Within HSE06, a complex of Cu in an interstitial position and Al-site Mg (Cuᵢ–Mg_Al) in alpha-Al₂O₃ (charge -1, spin 1/2, about C3 symmetry, nucleus: O with 3 Al at 1.79 to 1.88 Å and 1 Cu at 2.14 Å, 2.38 Å from the atom with the most spin, mean of 3 alike) (remark: this charge is never the stable one) is found to have an isotropic hyperfine interaction with the oxygen-17 nucleus of -174 MHz, an anisotropic ¹⁷O hyperfine coupling constant b (A∥ = a + 2b) of -15.2 MHz, a N↑ − N↓ in the atom's Voronoi cell of 0.107 electrons, a s-projected spin magnetization within the atom's PAW sphere of 0.018 electrons and a p contribution to the site's PAW-sphere spin magnetisation of 0.070 electrons. Within r2SCAN on HSE06 geometries, a complex of Ga-site Ti and Ga-site Li (TiGa–LiGa) in monoclinic Ga₂O₃ (charge +1, spin 1, on the Ga site with 4 O at a mean 1.84 Å and the Ga site with 6 O at a mean 2.00 Å, about C1 symmetry, nucleus: O with 2 Ga at 1.89 to 2.01 Å and 1 Li at 1.93 Å, with the most spin) (remark: in a test radical the isotropic part was over 25% off the all-electron value) is found to have an isotropic hyperfine interaction with the oxygen-17 nucleus of -51.2 MHz and an anisotropic ¹⁷O hyperfine coupling constant b (A∥ = a + 2b) of -57.7 MHz.